Simulation summary

intermetallic Hf$_5$MoNi$_4$ (space group P4/mmm) was studied in r2SCAN, where its B$_0$ equals 159 GPa.
Within DD-PBE0, C7H7FO4 (space group P-1) is found to have a computed band gap E$_g$ of 5.5 eV.
Within PBEsol, Nb2WMo4 (space group Fmm2) is found to have a density of states N(E) averaged over approximately E$_F$ ± 0.2 eV of 0.547 states/eV per atom.
Within LDA, HgMgTe$_2$ (mercury magnesium telluride) (space group P3m1) is found to have a mean atomic volume of 33 Å³ per atom.
YLuAl2O6 (space group P-3m1) was studied in r2SCAN, where its mean atomic volume equals 12 Å³ per atom.
Within OFR2, CsHgAlF$_6$ (cesium mercury aluminum fluoride) (space group P312) is found to have an effective mass of electrons of 0.81 m₀.
TlCdSbBr$_6$ (space group P312) was studied in HSE06, where its computed minimum direct band gap equals 3.448 eV and its hole conductivity effective mass (directional harmonic mean) equals 1.551 m₀.
Within r2SCAN, intermetallic Cr$_3$Al$_4$ (space group I4/mmm) is found to have a net magnetization of 0.3 μ_B/atom.